First-principles data

Q: What does hybrid DFT (HSE06) give for SrAg2PdCl6 (P1)?
A: The calculated band gap is 2.51 eV.